DFT results

Task: estimate the r²SCAN result for MgRh2In (R-3m).
Answer: D(E) averaged from about 0.4 eV below to about 0.4 eV above E$_{F}$ 0.342 states/eV per atom and maximum phonon frequency at Γ (simulation cell) 283.1 cm^-1

Task: estimate the HSE03 result for V2Al3Zn3 (C222).
Answer: D(E) averaged from about 0.4 eV below to about 0.4 eV above E$_{F}$ 0.307 states/eV per atom, spin polarisation of the electronic states near the Fermi level -79.58 % and largest on-site spin moment 1.806 μB

Q: What does r²SCAN give for ZrRuSi (Pnma)?
A: The D(E) averaged from about 0.4 eV below to about 0.4 eV above E$_{F}$ is 0.434 states/eV per atom, the G$_{H}$ is 91.12 GPa, the VRH Young's modulus is 236.2 GPa, the Poisson's ratio from the Hill-averaged bulk and shear moduli is 0.296, the speed of sound (longitudinal, polycrystalline) is 6.452 km s⁻¹ and the transverse wave speed c$_{T}$ in a polycrystalline solid is 3.472 km s⁻¹.

Task: estimate the HSE result for NbNi4Ga (P-1) (remark: doubtful: it relaxed to a cell whose proportions differ from the given one's by over 8%).
Answer: D(E) averaged from about 0.4 eV below to about 0.4 eV above E$_{F}$ 0.445 states/eV per atom

Q: What does GGA-PBEsol give for ZnCd$_{3}$Zr$_{4}$Bi$_{4}$ (#107)?
A: The D(E) averaged from about 0.4 eV below to about 0.4 eV above E$_{F}$ is 0.492 states/eV per atom, the G$_{H}$ is 30.55 GPa, the VRH Young's modulus is 80.25 GPa, the C$_{11}$ is 129.7 GPa, the C$_{12}$ is 25.19 GPa and the C$_{13}$ is 51.76 GPa.

Task: estimate the r2SCAN+SOC result for Hf$_{2}$Zr$_{4}$TiVN$_{4}$ (#44).
Answer: D(E) averaged from about 0.4 eV below to about 0.4 eV above E$_{F}$ 0.479 states/eV per atom

Q: What does LDA give for Ca$_{2}$YSe$_{3}$ (#12)?
A: The D(E) averaged from about 0.4 eV below to about 0.4 eV above E$_{F}$ is 0.279 states/eV per atom.

Task: estimate the LDA result for hexagonal HfB$_{2}$.
Answer: D(E) averaged from about 0.4 eV below to about 0.4 eV above E$_{F}$ 0.098 states/eV per atom

Q: What does LDA give for Rh$_{2}$CuAl$_{9}$ (#164)?
A: The D(E) averaged from about 0.4 eV below to about 0.4 eV above E$_{F}$ is 0.422 states/eV per atom.

Task: estimate the r2SCAN-L result for Ga$_{5}$Al$_{3}$N$_{6}$As$_{2}$ (#156).
Answer: D(E) averaged from about 0.4 eV below to about 0.4 eV above E$_{F}$ 0.115 states/eV per atom

Q: What does r2SCAN+rVV10 give for GaB2N2As (P3m1)?
A: The D(E) averaged from about 0.4 eV below to about 0.4 eV above E$_{F}$ is 0.144 states/eV per atom.

Q: What does PBEsol+SOC give for HfVO$_{4}$ (#109)?
A: The D(E) averaged from about 0.4 eV below to about 0.4 eV above E$_{F}$ is 0.370 states/eV per atom, the largest on-site spin moment is 0.992 μB and the maximum magnitude of the site-projected orbital moment is 0.024 μB.

Task: estimate the LDA result for Si$_{2}$CGe (#156).
Answer: D(E) averaged from about 0.4 eV below to about 0.4 eV above E$_{F}$ 0.182 states/eV per atom

Task: estimate the r²SCAN result for MnAgAu$_{2}$S$_{4}$ (#121).
Answer: D(E) averaged from about 0.4 eV below to about 0.4 eV above E$_{F}$ 0.563 states/eV per atom, spin polarisation of the electronic states near the Fermi level 40.97 %, maximum phonon frequency at Γ (simulation cell) 344.5 cm^-1 and largest on-site spin moment 3.300 μB

Q: What does r²SCAN give for La$_{3}$SbBi$_{2}$ (#71)?
A: The D(E) averaged from about 0.4 eV below to about 0.4 eV above E$_{F}$ is 0.119 states/eV per atom and the maximum phonon frequency at Γ (simulation cell) is 139.6 cm^-1.

Q: What does vdW-DF-cx give for Pt2Fe5Pd (I4/mmm)?
A: The D(E) averaged from about 0.4 eV below to about 0.4 eV above E$_{F}$ is 0.957 states/eV per atom, the spin polarisation of the electronic states near the Fermi level is -54.99 % and the largest on-site spin moment is 2.792 μB.

Task: estimate the r2SCAN+SOC result for La$_{6}$Sb$_{2}$Bi$_{3}$As (#5).
Answer: D(E) averaged from about 0.4 eV below to about 0.4 eV above E$_{F}$ 0.172 states/eV per atom

Task: estimate the HSE result for CaNi$_{4}$S$_{6}$O$_{2}$ (#166).
Answer: D(E) averaged from about 0.4 eV below to about 0.4 eV above E$_{F}$ 0.212 states/eV per atom, spin polarisation of the electronic states near the Fermi level 98.00 % and largest on-site spin moment 1.044 μB

Task: estimate the optPBE-vdW result for Zr$_{4}$V$_{3}$CrGe$_{4}$ (#12).
Answer: D(E) averaged from about 0.4 eV below to about 0.4 eV above E$_{F}$ 0.567 states/eV per atom

Q: What does PBEsol+SOC give for Ni2CuIn (P4/mmm)?
A: The D(E) averaged from about 0.4 eV below to about 0.4 eV above E$_{F}$ is 0.498 states/eV per atom.

Q: What does r²SCAN give for CdSnBi2 (I-42d)?
A: The D(E) averaged from about 0.4 eV below to about 0.4 eV above E$_{F}$ is 0.113 states/eV per atom.

Task: estimate the HSEsol result for PbGe$_{5}$P$_{6}$ (#8).
Answer: D(E) averaged from about 0.4 eV below to about 0.4 eV above E$_{F}$ 0.049 states/eV per atom

Q: What does LDA give for Ti$_{10}$CdIn (#12) (uniaxial strain ∥ [100]: -1%)?
A: The D(E) averaged from about 0.4 eV below to about 0.4 eV above E$_{F}$ is 1.390 states/eV per atom, the E$_{strain}$ is 0.232 meV/atom and the uniaxial stress (+ tensile, − compressive) is -0.359 GPa.

Q: What does optB88-vdW give for Pd$_{2}$Au$_{8}$InSn (#2)?
A: The D(E) averaged from about 0.4 eV below to about 0.4 eV above E$_{F}$ is 0.319 states/eV per atom.

Q: What does r²SCAN give for InGa$_{5}$PSb$_{5}$ (#156) (with the lattice vectors of InGa$_{5}$PAs$_{5}$)?
A: The D(E) averaged from about 0.4 eV below to about 0.4 eV above E$_{F}$ is 0.078 states/eV per atom.

Task: estimate the GGA-PBEsol result for CdCoCu4O6 (Pmm2) (remark: not the ground state).
Answer: D(E) averaged from about 0.4 eV below to about 0.4 eV above E$_{F}$ 0.495 states/eV per atom, spin polarisation of the electronic states near the Fermi level -26.23 %, G$_{H}$ 28.51 GPa, VRH Young's modulus 77.13 GPa, largest on-site spin moment 2.356 μB and Poisson's ratio from the Hill-averaged bulk and shear moduli 0.353

Q: What does HSE give for Co$_{3}$Ge (#221)?
A: The D(E) averaged from about 0.4 eV below to about 0.4 eV above E$_{F}$ is 0.266 states/eV per atom, the spin polarisation of the electronic states near the Fermi level is 5.87 % and the largest on-site spin moment is 1.769 μB.

Q: What does LDA give for HfNiGe (#62) (with the lattice vectors of TiNiGe)?
A: The D(E) averaged from about 0.4 eV below to about 0.4 eV above E$_{F}$ is 0.342 states/eV per atom.

Task: estimate the r²SCAN result for Ba$_{6}$AlGaO$_{10}$ (#121).
Answer: D(E) averaged from about 0.4 eV below to about 0.4 eV above E$_{F}$ 0.893 states/eV per atom, maximum phonon frequency at Γ (simulation cell) 737.5 cm^-1 and Ba$_{3}$AlO$_{5}$–Ba$_{3}$GaO$_{5}$ mixing energy (I4/mcm endmembers as reference) 0.433 meV/atom

Task: estimate the vdW-DF-cx result for Ni$_{3}$Au$_{3}$Pd$_{2}$ (#21).
Answer: D(E) averaged from about 0.4 eV below to about 0.4 eV above E$_{F}$ 1.343 states/eV per atom, spin polarisation of the electronic states near the Fermi level -53.45 % and largest on-site spin moment 0.689 μB

Task: estimate the WC result for CaZn$_{2}$GaAl (#22).
Answer: D(E) averaged from about 0.4 eV below to about 0.4 eV above E$_{F}$ 0.341 states/eV per atom

Task: estimate the r²SCAN result for HfZrCo$_{2}$Zn (#5).
Answer: D(E) averaged from about 0.4 eV below to about 0.4 eV above E$_{F}$ 0.823 states/eV per atom